Computed values

With DFT-r2SCAN, we obtain for Ti2BiSb (space group Pbcm, No. 57) a formation energy of -0.4 eV/atom.
With DFT-r2SCAN, we obtain for Tl2PuTa3O12 (space group R-3m) an energy above hull of 100 meV/atom, a cohesive energy of 6.16 eV/atom, a density of 7.87 g/cm³ and a formation energy with spin-orbit coupling of -2.543 eV/atom.
With DFT-r2SCAN, we obtain for La2CuPN (space group P21/m) an electrons per atom (filled shells, La 5d) of 1.9, a band centre from the Fermi level (filled shells, La 5d) of -2.66 eV, an electrons per atom (filled shells, La 4f) of 0.2, a band centre from the Fermi level (filled shells, La 4f) of -2.49 eV, an electrons per atom (filled shells, Cu 3d) of 9.6 and a band centre from the Fermi level (filled shells, Cu 3d) of -3.72 eV.
With DFT-r2SCAN, we obtain for Sc4IrPd2 (space group R-3m, No. 166) an elastic constant (C11) of 171 GPa, an elastic constant (C12) of 75.6 GPa, an elastic constant (C13) of 76.0 GPa, an elastic constant (C33) of 145 GPa, an elastic constant (C44) of 58.2 GPa and an elastic constant (C14) of 14.8 GPa.
Calculations on Bi2MoSbO8 (space group Cmmm, No. 65) with r2SCAN+U yield a hole mass (along b) of 0.42 m_e, a hole mass (along a) of 0.59 m_e and a hole mass (along c) of 3.9 m_e.
With r2SCAN+rVV10, we obtain for Cs2SiTeSeS (space group C2/m, No. 12) a field gradient Vzz (Si) of -2.76 ×10²¹ V/m², a field gradient's asymmetry (Si) of 0.86, a field gradient Vzz (Te) of 53.3 ×10²¹ V/m², a field gradient's asymmetry (Te) of 0.05, a field gradient Vzz (Se) of 29.1 ×10²¹ V/m² and a field gradient's asymmetry (Se) of 0.19.
With DFT-r2SCAN, we obtain for EuPb (space group P4/mmm) a reflectance (450 nm) of 46 %, a reflectance (550 nm) of 54 %, a reflectance (633 nm) of 56 % and a reflectance (650 nm) of 55 %.
Calculations on Fe2RhIr3 (space group Cmcm, No. 63) with DFT-r2SCAN yield a mean Bader basin volume (Fe) of 9.9 Å³, a mean Bader basin volume (Rh) of 14.5 Å³ and a mean Bader basin volume (Ir) of 15.7 Å³.